First-principles data

Crystal; Space group; Case; Method; Nearest O–Ru separation [Å]
Ru; P63/mmc; F-O pair (F off-centre on a vacant Ru site and interstitial O), 96-site supercell, 2.15 Å apart, sharing no host neighbours, F beside 3 Ru, O beside 3 Ru; r2SCAN meta-GGA; 1.94